Calculated properties

Compound	Space group	Case	Theory	Remark	Result
Ta2PdSe6	C2/m	neutral Se vacancy (site 2 of 3), 27-atom cell	r²SCAN+SOC	-	electronic DOS in a window of about ±0.4 eV centered on the Fermi energy 0.202 states/eV per atom
InGaS3	Cc	-	PBEsol	doubtful	harmonic mean of the directional hole effective masses 0.669 m₀
monoclinic Cd$_2$HgS$_3$	Cm	Vac$_{Hg}$ (q = 0) defect (site 2 of 2), 36-atom supercell, referenced to the pure elements	HSE06	doubtful: it includes the strain energy of another functional's geometry	energy of formation 4.0 eV
tetragonal LaCoSb$_2$	P4/nmm	-	WC	-	electronic DOS in a window of about ±0.2 eV centered on the Fermi energy 0.618 states/eV per atom; spin polarization near E$_F$ 0.98 %; largest atomic spin magnetic moment 0.922 μ_B
monoclinic CsVCl$_6$	C2/m	(010) facet, d$_{slab}$ = 17.2 Å	MS0	-	electron affinity (EA) 6.2 eV
monoclinic TiTa$_2$Nb$_2$	C2/m	(100) facet, d$_{slab}$ = 20.0 Å	PBEsol	-	work function φ 4.0 eV
monoclinic La$_4$Pd$_2$Ag$_5$	P2/m	(001) facet, d$_{slab}$ = 8.9 Å	HISS	doubtful: it includes the strain energy of another functional's geometry	specific surface energy 1.0 J m⁻²
monoclinic WMo$_4$S$_4$Se$_6$	Cm	sheet, 2 layers thick	rVV10	-	harmonic mean of the directional hole effective masses 1.186 m₀
hexagonal VMoSi	P$\bar{6}$2m	(10$\bar{1}$0) facet, d$_{slab}$ = 23.0 Å	r2SCAN	-	⟨d$_{NN}$⟩ 2.461 Å; slab thickness between the outermost nuclei 21.33 Å; shortest nearest-neighbor distance 2.348 Å
tetragonal VRh$_8$	I4/mmm	-	PBEsol	-	lowest ω$_{opt}$(Γ) (< 0 if imaginary) 142.8 cm-1
RbCu2Br3	Cmcm	Se substituting for Br (4-fold site), 1 in 12	SOGGA	doubtful: it includes the strain energy of another functional's geometry	substitutional energy 0.6 eV
TiNbPdZn	P4mm	neutral Zn vacancy, 32-atom cell	r2SCAN	-	electronic DOS in a window of about ±0.4 eV centered on the Fermi energy 0.778 states/eV per atom
Sc2Pt5Zn	Pbam	(100) surface, 13.9 Å film	HSE06	-	work function φ 4.0 eV
rhombohedral CaZrP$_2$	R3m	(11$\bar{2}$0) facet, d$_{slab}$ = 9.4 Å	HSE06	-	electron affinity (EA) 3.8 eV
monoclinic HfSnS$_2$Te$_2$	P2/m	sheet, 2 layers thick	LDA+SOC	doubtful	work function φ 5.6 eV
Zr3C2N	P-3m1	-	MACE-MPA-0 (machine-learned potential)	-	compression modulus 264 GPa